Computed values

Q: What does r²SCAN+rVV10 give for the reaction O-AlMe(OiPr)* + O3 → O-Al(OiPr)(CH2-OOOH)* (oxidant's insertion; following O-H* + AlMe2(OiPr) → O-AlMe(OiPr)* + CH4; the grafted Al is bonded to one O and one OH of the surface) on (0001)-oriented α-Al$_{2}$O$_{3}$ with a hydroxylated surface, 15.3 bridge-bonded OH per nm² (1.37 nm² slab cell) (remark: an electron probably moves on adsorption; its electronic state is in doubt; the surface has already gained unpaired spins)?
A: The zero-point correction to the adsorption energy before reaction is -0.02 eV.

Task: estimate the r²SCAN+rVV10 result for the etch step (*N)2SiF2 + HCl(g) → (*N)SiClF2 + *NH (HCl breaking the Si-N back bond; once the site has reacted with 1 HF; the site also has a dative bond to *NH2) on β-Si3N4(0001) with 6.0 NH2 and 6.0 NH per nm² (1.50 nm² cell) (remark: a proton is already shared or passed in the adsorbed state).
Answer: zero-point correction to the adsorption energy before reaction 0.14 eV